Task: estimate the PBEsol on r2SCAN+rVV10 geometries result for rutile TiO2 with 2 Al for Ti and 1 O vacancy in 16 formula units (lowest arrangement found, (101) film clamped to the lattice of MoO2, space group P1, the ideal rutile cell's axes) (remark: not checked against measurements; the rutile cell can't hold a distortion that may lower it; for one orientation of the dopants).
Answer: mean Al Born charge Z* parallel to a 3.81 e, bb component of the Born effective charge tensor averaged over Al sites 3.95 e, mean cc component of the Born effective charge tensor of Al 3.57 e, mean Ti Born charge Z* parallel to a 4.79 e, bb component of the Born effective charge tensor averaged over Ti sites 5.07 e and mean cc component of the Born effective charge tensor of Ti 6.86 e

Task: estimate the transition-state theory on ωB97M-V//r2SCAN+rVV10 result for H2 adsorbed on O-bound Ru(CO)3(TMM·H) complex from the reaction of Ru(TMM)(CO)3 (TMM = trimethylenemethane) with surface O-H on amorphous Ta2O5 having 4.7 OH per nm² (lateral cell area 1.27 nm², under 10 Pa of gas) (remark: not checked against measurements; one patch of a glass that a learned potential made; the slab has a lower form).
Answer: log10(equilibrium coverage) of the molecularly adsorbed species at 250 °C, as a fraction of sites and with reactions neglected -4.6

Q: What does HSE06-D3(BJ)//r2SCAN+rVV10 give for the reaction Hf* + 4 F* + 2 NH3(g) → Hf vacancy + HfF4(NH3)2(g) at a top Hf atom (originally bonded to 6 F) on amorphous HfF4 (1.39 nm² cell) (remark: not checked against measurements; one site of one small amorphous model)?
A: The overall reaction energy, normalized per atom removed is 0.82 eV.

Q: What does RPBE at r2SCAN's lattice give for magnesium incorporated on the silicon sublattice complexed with silicon on the nitrogen site in beta-silicon nitride (charge +3, C1 but nearly Cs symmetry, local vibrational mode: the 2nd highest of 2, mostly of atoms other than the defect's Si, in a phonon gap) (remark: its lab check passed, but had no case like this; may depend on the cell's size and k-points; may lie within the host's longitudinal optical band)?
A: The harmonic vibrational frequency is 761 cm⁻¹.

Task: estimate the r2SCAN on r2SCAN+rVV10 geometries result for an unsupported w-ZnO(0001) film (P6_3mc, 6 cation layers) (2 H⁺ on the negative surface balanced by as many NH2⁻ on the positive surface, adsorbed in a 36 Å² (2×2) cell) (remark: not checked against measurements).
Answer: γ_surf (mean of both faces, relative to the crystal and free NH3 at 0 K) 0.65 J/m² and energy with respect to bulk wurtzite (P63mc) and gas-phase NH3 at 0 K 122.6 meV per cation

Q: What does HSE06-D3(BJ)//r2SCAN+rVV10 with a CCSD(T) cluster correction give for the reaction MoCl5 → MoCl4(CH3)* + Cl* (in which the surface's Si-C bond parts, with what it took from the surface in brackets) on amorphous SiO2 with 4.1 Si-CH3 groups/nm² (1.45 nm² periodic slab model) (remark: r2SCAN+rVV10 missed its lab check on barriers; may include the release of crowding strain; one patch of a glass that a learned potential made; the slab may have a lower form)?
A: The energy of the transition state with respect to the separated reactants is 1.45 eV.

Q: What does r2SCAN with semicore states give for an O atom (bonded to 1 In, 1 Ga and 1 Zn at 1.82 to 2.13 Å) in amorphous In-Ga-Zn oxide (In:Ga:Zn = 2:3:1) (defect-free, quenched sample 2) (remark: such values missed their lab check; a learned potential made the glass)?
A: The ¹⁷O quadrupole coupling C_Q (eQV_zz/h) is 3.98 MHz.

Task: estimate the HSE06 (partly with r2SCAN force constants) + T-matrix and Boltzmann transport result for iron incorporated on the silicon sublattice in 3C-silicon carbide (q = +1, S = 1/2, n_def = 1 × 10²⁰ cm⁻³, no scattering by free electrons or holes) (remark: the same calculation in r2SCAN missed its lab check on dopants that give free carriers; the defect's scattering is probably a little low; leaves out scattering by the defect's spin or reorientation; may not be converged in the phonon mesh; from a small supercell, whose images affect the defect strongly).
Answer: lattice thermal conductivity κ_L at 300 K including only the force-constant perturbation of the defect 358 W/mK

Task: estimate the r2SCAN-D4//ωB97X-D3(BJ) result for the gas-phase ion-pair formation e⁻ + Mo(iPr)F5 → Mo(iPr)F4⁺ (as loosely held pieces) + F⁻ + e⁻ (remark: not checked against measurements; a ground state's spin is unsure; DFT may falsely share the charge between the ion's pieces).
Answer: E_th (thermochemical, 0 K) 9.30 eV

Q: What does RPBE on r2SCAN geometries give for Co on B's site in ZrB2 in P6/mmm (remark: not checked against measurements; may not be converged with the cell's size)?
A: The dissolution energy of Co with elemental bulk Co and B as reference states is 2.81 eV.

Task: estimate the r2SCAN result for (N2)_i in amorphous In–Ga–Zn–O (In:Ga:Zn = 1:1:2) (charge: 0, species: N2 molecule, metal–N bonds: none) (remark: a learned potential made the glass).
Answer: distance between the two bonded nitrogen atoms 1.096 Å, maximum harmonic wavenumber ν̃_max of the defect atoms, host held fixed 2372 cm⁻¹ and average net Bader charge on that N -0.04 e

Task: estimate the rev-vdW-DF2//r2SCAN+rVV10 result for the reaction H2O(g) → O(surface) + H2(g) on bare Ru(10-10) following oxygen adsorption, 17.4 × 10¹⁴ cm⁻² O added (in-plane supercell area: 0.92 nm2) (remark: r2SCAN+rVV10 missed its lab check; a rebuilt layer, which a real surface needn't reach; r2SCAN+rVV10's magnetism here may be an artefact).
Answer: mean reaction energy between zero coverage and this coverage 0.34 eV

Q: What does r2SCAN give for ZrNiSi in Pnma (r²SCAN meta-GGA geometry, axes labelled c, a, b from longest to shortest)?
A: The areal ballistic conductance for transport normal to the (001) plane is 0.0828 ×10¹⁵ S/m², the areal ballistic conductance for transport normal to the (100) plane is 0.0635 ×10¹⁵ S/m², the areal ballistic conductance for transport normal to the (010) plane is 0.0926 ×10¹⁵ S/m², the areal ballistic conductance for transport normal to the (110) plane is 0.0881 ×10¹⁵ S/m², the areal ballistic conductance for transport normal to the (101) plane is 0.0773 ×10¹⁵ S/m² and the areal ballistic conductance for transport normal to the (011) plane is 0.0915 ×10¹⁵ S/m².

Q: What does PBEsol (partly with r2SCAN force constants) + T-matrix and Boltzmann transport give for a hydrogen interstitial defect in BN (boron nitride) in F-43m (defects of charge -1, ignoring scattering from mobile carriers) (remark: the same calculation in r2SCAN missed its lab check on dopants that give free carriers; the defect's scattering is probably a little low)?
A: The κ_lat(300 K) at a defect concentration of 1×10¹⁷ cm⁻³ is 867 W/mK, the lattice thermal conductivity (LTC) with 1 × 10^18 defects/cm^3 at T = 300 K is 851 W/mK, the phonon thermal conductivity at 300 K and a defect density of 1 × 10¹⁹ cm⁻³ is 737 W/mK, the k_ph (300 K, defect conc. 1e20 cm⁻³) is 436 W/mK and the lattice thermal conductivity at 300 K for a defect concentration of 1 × 10²¹ cm⁻³ is 196 W/mK.

Task: estimate the scalar-relativistic r2SCAN result for an isolated pair of neutral Ta atoms (lowest electronic state found, spin-unrestricted).
Answer: 2M_S at R = 0.4 Å 2, 2M_S at R = 0.45 Å 2, 2M_S at R = 0.6 Å 0.00, 2M_S at R = 0.7 Å 0.00, 2M_S at R = 0.8 Å 0.00 and 2M_S at R = 0.9 Å 0.00

Q: What does LAK on r2SCAN geometries give for an O atom (bonded to 2 Ga and 1 Zn; to 2 Ga and 2 Zn without the defect; 2.78 Å from the defect) at an O vacancy holding two H (charge +2; as one H on metal and a hydroxyl; the missing O was bonded to 1 Ga and 3 Zn; nearest metals Ga at 1.7 Å, Zn at 2.1 Å, Zn at 2.2 Å, Zn at 2.7 Å and Ga at 3.0 Å) in amorphous indium gallium zinc oxide with an atomic ratio of In:Ga:Zn = 1:3:2 (remark: such values missed their lab check; a learned potential made the glass; includes a lasting rearrangement of the glass)?
A: The ¹⁷O quadrupole coupling C_Q (eQV_zz/h) is 4.93 MHz.

Task: estimate the ωB97M-V/SMD//B3LYP-D4 result for Si–O bond scission in Si(CH3)(OH)2–OSiH3 (low-k SiCOH cluster model) by H3PO4 together with H3O⁺ in water (extra explicit H2O: 3, etchant: 1 mol/L, preassociated, mechanism: associative) (remark: this method missed its lab check).
Answer: electronic complexation energy (reactant complex minus separated reactants) -44.9 kJ/mol, electronic energy of the first transition structure (Si–O formation accompanied by H transfer) measured from the reactants at infinite separation 0.9 kJ/mol, ΔE_elec of the intermediate (adduct) vs. separated reactants -2.5 kJ/mol, electronic energy ΔE_el of the second TS (H transfer with rupture of the Si–O bond) referenced to the infinitely separated reactants 11.6 kJ/mol and product complex (PC) electronic energy relative to infinitely separated reactants -35.6 kJ/mol

Task: estimate the r2SCAN result for a Ga atom (bonded to 4 O; 3.80 Å from the defect) at an O vacancy holding two H (charge 0; as two H on metals; the missing O was bonded to 1 In and 3 Zn; nearest metals Zn at 1.9 Å, In at 2.0 Å, Zn at 2.1 Å, Zn at 2.9 Å and Zn at 3.1 Å) in InGaZnO4 (amorphous, low density, 4.75 g/cm³) (remark: such values missed their lab check; a learned potential made the glass).
Answer: ⁷¹Ga quadrupolar coupling constant C_Q -8.3 MHz and quadrupolar asymmetry 0.64

Q: What does PBEsol give for wurtzite Al0.83Sc0.17N with 4.17% In on the cation sublattice (unstressed, disorder represented by a single Al38Sc8In2N48 quasirandom cell) (remark: the same calculation in r2SCAN+rVV10 missed its lab check)?
A: The square of the thickness-mode electromechanical coupling factor k_t is 11.9 %.

Task: estimate the ωB97M-V//ωB97X-D3(BJ) result for the gas-phase ligand-exchange reaction SiHCl3 + SiH3N(CH3)2 → SiHCl2N(CH3)2 + SiH3Cl (remark: not checked against measurements; part of the path wasn't followed, so the barrier may be higher).
Answer: Δ‡H at 298 K (singlet PES, referenced to separated reactants) 44.8 kJ/mol

Q: What does r2SCAN+rVV10 give for the reaction SnCl2(g) + H* → SnHCl2* (insertion in a surface bond) at a surface Ge atom next to Ge on H-terminated Si(001)-(2×1) (computational cell spanning 2.36 nm^2)?
A: The length of the newly formed Sn–Ge bond in the product is 2.60 Å and the length of the newly formed Sn–H bond in the product is 1.72 Å.

Task: estimate the RPBE result for W ad-cluster of 5 atoms on Cu(100) (lowest-energy isomer identified, without surface reaction) (remark: the same calculation in r2SCAN+rVV10 missed its lab check; rests on an intact structure that is metastable against reacting with the surface).
Answer: per-atom dissociation energy of the supported cluster into isolated adatoms 2.48 eV, reaction energy for cluster(N) → cluster(N−1) + isolated adatom, all adsorbed 2.86 eV, E/atom above the bulk metal 2.20 eV, cohesive energy per atom of the adsorbed cluster, including its bonding to the surface, vs. free atoms (positive = bound) 5.46 eV and dissociation energy into adsorbed 3-atom and 2-atom clusters 3.03 eV

Q: What does ωB97X-D3(BJ) give for gaseous Ni(O2CH)⁻ (triplet, anion of: (formato)nickel) (remark: a ground state's spin is unsure)?
A: The Ni(center)–O(ligand) distance is 2.281 Å and the ∠O–Ni–O is 58 degrees.

Q: What does rev-vdW-DF2 give for the reaction NH2* → NH* + H* on Ir(211) (remark: not checked against measurements)?
A: The ΔE_rxn (species adsorbed separately) is 0.11 eV.